1. amorphous-phase InGaZnO₄, O atom (bonded to 2 In and 1 Zn at 1.91 to 2.10 Å), non-defective cell, melt-quench realization 1: r²SCAN (remark: such values missed their lab check; a learned potential made the glass) ¹⁷O QCC (C_Q) 5.50 MHz, quadrupolar asymmetry parameter η_Q 0.47